DFT results

r2SCAN on geometries relaxed in each spin predicts that gaseous Ti(C15H27N2)(C7H7) (C15H27N2 has SMILES CC(C)(C)c1nc(C(C)(C)C)c(C(C)(C)C)[n-]1, C7H7 has SMILES C1=CC=C[CH-]C=C1) (from the crystal with space group P21/c, 4 formula units per primitive cell, hypothetical packing copied from the Zr analogue) has an energy of S = 1 above S = 0 of 91 kJ/mol.